Simulation summary

Task: estimate the DFT-PBEsol result for B2 TiFe.
Answer: phonon-limited resistivity along the most conductive direction at room temperature 7.10 uOhm cm, ratio of the largest to the smallest principal resistivity 1.00, electron-phonon resistivity at 77 K in the Ziman approximation 0.58 uOhm cm, relative temperature coefficient of the electron-phonon resistivity, d(ln ρ)/dT, at room temperature 0.405 % per K, Drude scattering time τ at room temperature 47.7 fs and PBEsol plasma energy 3.80 eV

Q: What does DFT-r2SCAN give for rhombohedral As3P (space group R3m)?
A: The calculated band gap is 0.00 eV.